| Compound | Symmetry | System | Theory | Remark | Result |
|---|---|---|---|---|---|
| hafnium zirconium oxide Hf2Zr2O | C2/m, No. 12 | - | r2SCAN | - | total magnetic moment per atom 0.00 μ_B/atom |
| h-Al2Ti (131) | - | - | r2SCAN | - | Ead (intact H2O, r2SCAN) -0.71 eV |
| cubic Lu2O3 | - | - | a fit to the RPA's screening (on r²SCAN's bands) | - | inverse screening length μ 1.42 Å⁻¹ |
| Sm5Tl2 intermetallic | Ibam, No. 72 | - | r2SCAN | 4f moments left out; the magnetic order is undecided | maximum local magnetic moment 0.23 μB; net magnetization 0.08 T; magnitude of the spin polarization at the Fermi level 35 %; magnetic energy difference ΔE = E_other − EFM (lowest-energy other order) 0.0 meV per magnetic atom |
| strontium copper thorium sulfide Sr2Cu2ThS5 | C2/m, No. 12 | (100)-oriented surface | r2SCAN | - | E_surf 0.51 J/m2 |
| Ca6Co6IBr2 | P-6m2 | - | r2SCAN | - | modulus of elasticity in shear 25 GPa; Young's modulus E 65 GPa |
| strontium silver oxide SrAg6O4 | Pnna, No. 52 | - | r2SCAN | - | E_form -0.71 eV per atom |
| Co3Ni8 | C2/m | (113) surface | RPBE | - | energy of nitrogen adsorption with the revised Perdew–Burke–Ernzerhof (RPBE) functional 0.02 eV |
| epsilon-Bi2O3 | Pccn | interstitial Fe | r²SCAN, against HSE06's band edges | - | deepest defect energy level (above the VBM or below the CBM, whichever is closer) 1.50 eV |
| YGa3N4 | Cm | - | r²SCAN+rVV10 | - | B0 161 GPa |
| SnCu2SeS2 | Cmc21, No. 36 | - | HSE06 | - | computed band gap 0.59 eV |
| tantalum sulfide TaS5 | P21/m, No. 11 | - | r²SCAN+D4 | - | modulus of elasticity in shear 17 GPa; Young's modulus E 43 GPa |
| Sr3BO3As | P63/mmc, No. 194 | - | r2SCAN | - | mean atomic volume 19.6 Å3/atom |
| GdPt2Sn intermetallic | P63/mmc, No. 194 | - | r2SCAN | - | modulus of elasticity in shear 52 GPa; Young's modulus E 138 GPa |
| TaHf8Te7Se32 | C2/m, No. 12 | - | vdW-DF-cx | the magnetic order is undecided | total magnetic moment per atom 0.02 μ_B/atom |
| chromium phosphide CrP2 | C2/m, No. 12 | helium interstitial (He_i) | r2SCAN | in a cell of 18 atoms | He binding energy (one added atom) -3.55 eV; excess volume of the cell with one added He atom over the pristine cell 7.0 Å3 |
| Zn16TeSe15 (001) | Cm, No. 8 | - | r2SCAN | - | E_surf 0.37 J/m2 |
| Cu2SnSe2S | Cc | - | r²SCAN+rVV10 | - | mass density 5.53 g/cc; ΔE vs. competing phases 34 meV per atom; cohesive energy per atom 3.72 eV per atom |
| Ca7PbZr8(BO3)16 | R-3 | - | PBE0 | - | total magnetic moment per atom 0.00 μ_B/atom |
| SrMg2Ag4 | I4/mmm | - | PBEsol | - | area-weighted mean surface energy from the Wulff construction 0.853 J/m2; area fraction of the dominant facet family in the Wulff shape 43 %; ECS flatness 1.04; elongation of the Wulff shape 1; sphericity of the Wulff shape 0.97; formation energy of a 5 nm nanoparticle -0.108 eV per atom |
| hafnium zirconium rhenium oxide Hf14ZrReO32 | P1, No. 1 | (101)-oriented surface | r2SCAN | - | E_surf 1.53 J/m2 |
| fluorite-type CoSi2 | Fm-3m | interstitial Ge | r2SCAN | with one Co atom pushed out of its site | excess volume of the cell with one added Ge atom over the pristine cell 17.9 Å3 |
| Ba5Ge2N6 | C2/c, No. 15 | vanadium at the germanium position | a hydrogen-like model (on r²SCAN's band mass) | a hydrogen-like estimate | donor level below the CBM 0.01 eV; deepest defect energy level (above the VBM or below the CBM, whichever is closer) 0.01 eV |
| CdAg2GeSe3S | Cm, No. 8 | - | HSE06+D3 | - | E_form -0.35 eV per atom |